{"formula": "hydroxylated (0001) surface of wurtzite ZnO with 5.6 bridging OH groups per nm²", "case": "surface Zn atom (bonded to 3 O, and to Cl of the adsorbate; 1.3 Å below the adsorbate-free surface's top heavy atom) beside the adsorbed product of the step O-H* + GaCl3 → O-GaCl2* + HCl, adsorbate coverage of 0.92 per nm²", "xc": "r²SCAN ΔSCF on r²SCAN+rVV10 geometries", "remark": "its lab check passed, but had no case like this; the slab has an unscreened polarization field; the slab's own field lowers the top's lines by roughly 0.2 eV against the substrate's; the product may have lower forms", "Zn 2p3/2 core-level shift with respect to the substrate line [eV]": 0.66, "initial-state contribution to the Zn 2p3/2 core-level shift relative to the substrate peak [eV]": 0.59}
{"formula": "F/AlN(0001) at θ = 0.75 F per surface Al", "case": "Zn atom (in C2H5Zn; bonded to C, and to 3 F of the surface) of reacted ZnEt2 (split into C2H5Zn (on F) and C2H5 (on Al)), adsorbate coverage of 1.00 per nm²", "xc": "HSE06 ΔSCF on r²SCAN+rVV10 geometries", "remark": "not checked against measurements; the slab has an unscreened polarization field; other products may be lower", "Zn 2p3/2 core-level shift vs. Zn bonded to 2 C in gas-phase diethylzinc [eV]": -0.46}
{"formula": "bare zinc-blende ZnS(110)", "case": "surface Zn atom (bonded to 3 S, and to O of the adsorbate; 0.3 Å below the adsorbate-free surface's top heavy atom) beside intact adsorbed EtOH, adsorbate coverage of 0.82 per nm²", "xc": "HSE06 ΔSCF on r²SCAN+rVV10 geometries", "remark": "its lab check passed, but had no case like this", "Zn 2p3/2 core-level shift with respect to the substrate line [eV]": -0.20}
{"formula": "OH-terminated α-cristobalite SiO2(101) bearing 4.9 single Si–OH groups per square nanometer", "case": "Zn atom (bonded to 2 O of the surface) of the adsorbed product of the step O-ZnCl* + H → O-Zn* + HCl (earlier: ZnCl2 binds at O-H and loses Cl as HCl), adsorbate coverage of 0.61 per nm²", "xc": "HSE06 ΔSCF on r²SCAN+rVV10 geometries", "remark": "not checked against measurements; the product may have lower forms; about the mean of a spin-split line", "ΔBE(Zn 2p3/2) vs. gas-phase ZnCl2 (reference Zn bonded to 2 Cl) [eV]": -2.07}
{"formula": "GaN(0001) with OH (θ = 3/4) and H2O (θ = 1/4) coadsorbed on separate top-layer Ga atoms", "case": "Zn atom (in C2H5Zn; bonded to C, and to 3 O of the surface) of the adsorbed product of the step O-H* + ZnEt2 → O-ZnEt* + C2H6, adsorbate coverage of 0.95 per nm²", "xc": "r²SCAN ΔSCF on r²SCAN+rVV10 geometries", "remark": "not checked against measurements; the slab has an unscreened polarization field; the surface is metastable, as it has a lower form; the product may have lower forms", "Zn 2p3/2 core-level shift vs. Zn bonded to 2 C in gas-phase diethylzinc [eV]": -2.47, "initial-state part of the Zn 2p3/2 shift (relative to Zn bonded to 2 C in gaseous ZnEt2) [eV]": -1.63, "final-state (screening) part of the Zn 2p3/2 shift (relative to Zn bonded to 2 C in gaseous ZnEt2) [eV]": -0.84}